Computed values

Within r²SCAN+rVV10, a top Ti atom (originally bonded to 5 O) carrying 3 HCOO (the surface has 3 H on its O atoms) on unmodified anatase TiO<sub>2</sub>(101) (1.55 nm^2 surface supercell) (remark: a state may be metastable) is found to have a net Bader charge on the Ti atom of 2.37 e, a total net charge on the ligands (Bader) of -2.04 e, a distance the Ti atom is displaced outwards of 0.33 Å, a length of the shortest bond between Ti and a surface atom of 1.91 Å and a remaining surface coordination of the Ti atom, ligands excluded of 4. One N2 molecule in amorphous HfO2 (at one cell's bottleneck, centred 1.35 Å from the nearest atom of the undisturbed glass, closest contact N to O 2.12 Å) was studied in PBE0-D3(BJ) on r²SCAN+rVV10 geometries (remark: not checked against measurements; a learned potential made the glass; bonds of the glass change; for the intact gas, which may also react with the glass; the gas reacts beyond the saddle; a lower path may be missing), where its permeation energy barrier ΔE<sub>perm</sub> (top of the easiest pathway through the glass, with the free gas as zero) equals 6.43 eV and its bottleneck energy of the easiest diffusion path through the glass, relative to the most stable site equals 4.62 eV. Within harmonic transition-state theory on r²SCAN+rVV10//rev-vdW-DF2, the surface step BHOC(CH<sub>3</sub>)(CHC(CH<sub>3</sub>)(O))* → BOC(CH<sub>3</sub>)(CHC(CH<sub>3</sub>)(O))* + H* on the Cu(111) surface (remark: the same calculation in rev-vdW-DF2 missed its lab check on barriers) is found to have a 200 °C forward rate constant, log10(k/s⁻¹) of 10.2, a 300 °C forward rate constant, log10(k/s⁻¹) of 10.7, a 400 °C forward rate constant, log10(k/s⁻¹) of 11.2 and a common logarithm of the rate constant of the back reaction in s⁻¹ per site, at 300 °C and unit coverages of 10.1. Within HISS, interstitial O atom in the vicinity of the a-HfO<sub>2</sub>/a-InGaZnO<sub>4</sub> interface (1.8 Å into the amorphous HfO2 from interface 1, bonded to 3 Hf at charge +2, bonded to 1 Ga + 2 Hf + 1 In at charge -2) (remark: one site in one model; one charge is only metastable; the defect moves or rebonds away from this site; the same calculation in HSE06 missed its lab check) is found to have a (0/-1) charge transition level above the VBM of amorphous InGaZnO<sub>4</sub> of 3.58 eV. Within PBEsol + Boltzmann transport with a constant relaxation time, Ti<sub>2</sub>ReB<sub>2</sub> (space group #127) (r²SCAN geometry) (remark: the same calculation in r2SCAN missed its lab check on Hall coefficients for a constant mean free path; a component's sign depends on the scattering that is assumed; so anisotropic that a polycrystal's value can lie far from the mean) is found to have a low-field Hall coefficient R<sub>0</sub> for H ∥ a at T = 295 K of 0.992 ×10⁻¹⁰ m³/C, a low-field ordinary Hall coefficient R<sub>H</sub> at 295 K for B ∥ c of 1.55 ×10⁻¹⁰ m³/C and an orientationally averaged weak-field ordinary Hall coefficient at 295 K of 1.18 ×10⁻¹⁰ m³/C. ring cleavage of surface-bound cyclo[CCHCHCHCH] to give the open-chain species CHCHCHCHC* on W(110) was studied in optB88-vdW//rev-vdW-DF2 (remark: the same calculation in rev-vdW-DF2 missed its lab check), where its activation energy from the adsorbed reactant equals 0.42 eV. An O atom (bonded to 3 In and 1 Ga at 1.90 to 2.56 Å) in amorphous form of InGaZnO<sub>4</sub> (pristine structure from quench run 5) was studied in r2SCAN meta-GGA (remark: such values missed their lab check; a learned potential made the glass), where its ¹⁷O quadrupole coupling constant (C_Q) equals -2.15 MHz and its quadrupolar asymmetry equals 0.71. Within HISS, O vacancy with 2 added H atoms near the amorphous Al<sub>2</sub>O<sub>3</sub>/amorphous In<sub>3</sub>GaZn<sub>2</sub>O<sub>8</sub> interface (in the amorphous In<sub>3</sub>GaZn<sub>2</sub>O<sub>8</sub>, 2.6 Å away from interface 1) (remark: one site in one model; shallow levels aren't counted; the passivant doesn't stay bonded at the defect; the defect moves or rebonds away from this site; includes a wider rearrangement of the stack) is found to have an energetically favored charge state with the Fermi level at the top of the valence band of amorphous In<sub>3</sub>GaZn<sub>2</sub>O<sub>8</sub> of 4 e and a most stable charge state when E<sub>F</sub> lies at the CBM of a-In<sub>3</sub>GaZn<sub>2</sub>O<sub>8</sub> of 2 e. Within r²SCAN+rVV10, the reaction Si(nPr)Cl3 → Si(nPr)Cl2* + Cl* (Si(nPr)Cl3 = trichloro(propyl)silane) on pristine (100) surface of TiN (simulation cell cross-section 1.16 nm²) (remark: this method missed its lab check on barriers) is found to have an activation energy from the adsorbed state of 0.16 eV and an E<sub>TS</sub> − E(separated reactants) of -1.75 eV. Within optB88-vdW//rev-vdW-DF2, O/Ru(0001) adlayer system with atomic O (cell cross-section 1.02 nm^2) is found to have an integral formation energy per adsorbate at 13.8 nm⁻², referred to gaseous O<sub>2</sub> of -2.41 eV and an integral formation energy per adsorbate at 15.7 nm⁻², referred to gaseous O<sub>2</sub> of -2.28 eV. Within r²SCAN+rVV10, a Si atom (in H4NSi3; bonded to H and N, and to 2 Ru and 2 Al of the surface) of reacted trisilylamine (split into H4NSi3 (on Al and Ru) and 5 × H (on Ru)) on bare RuAl(110) (coverage 1.00 per nm²) (remark: other products may be lower) is found to have a d(Si–H) of 1.49 Å, a d(Si–N) of 1.77 Å, a smallest r(Si–Ru) to a substrate atom of 2.48 Å, a longest adsorbate–surface Si–Ru bond of 2.66 Å, a smallest r(Si–Al) to a substrate atom of 2.53 Å and a longest adsorbate–surface Si–Al bond of 2.55 Å. One CO molecule in amorphous SiO<sub>2</sub> network (at the bottleneck of one simulation cell, in a ring of 8 Si and 8 O, centered 2.08 Å from the nearest atom of the unperturbed glass, shortest O–O contact 2.57 Å) was studied in r²SCAN+rVV10 (remark: not checked against measurements; a learned potential made the glass), where its permeation energy barrier ΔE<sub>perm</sub> (top of the easiest pathway through the glass, with the free gas as zero) equals 0.83 eV, its bottleneck energy of the easiest diffusion path through the glass, relative to the most stable site equals 1.20 eV and its change in the permeation barrier due to zero-point motion equals 0.05 eV.